First-principles data

At the r2SCAN level, Al substituting for Pb (site 2 of 2) in Pb2SeTe in C2/m (1 in 18) (remark: doubtful: the cells may differ in a second way, such as a distortion that only some of them made, so their differences needn't come from the stated change) shows a lattice constant a of 7.691 Å, a b-axis lattice constant of 13.66 Å, a c lattice constant of 7.873 Å, an average distance from the dopant site to its 6 nearest neighbors of 2.944 Å and a change in average atomic volume of 0.326 %. At the r2SCAN level, a cadmium-on-aluminum substitution in Pd₂CuAl₄ intermetallic in P4/mmm, #123 (1/16 substitution) shows an electronic density of states near the Fermi level (within about 0.4 eV) of 0.294 states/eV per atom.